r2SCAN+rVV10 predicts that a lone Au atom adsorbed on Cu(100) with both in-plane lattice constants expanded by 1.5% has a distance to the closest Cu atom at the energetically most favorable site of 2.53 Å, an adsorption height at the most stable site, measured from the clean surface's topmost atom of 1.75 Å, a Bader charge in the ground-state adsorption site of -0.40 e and an absolute Hirshfeld spin moment of the adatom at its most stable site of 0.00 Bohr magnetons.